Calculated properties

RPBE run on GB diffusion of Zn in the Σ5 (210)[001] symmetric tilt GB of fcc Cu (remark: the same calculation in r2SCAN missed its lab check) finished: segregation energy relative to the most stable site in bulk Cu (negative = favourable) = -0.15 eV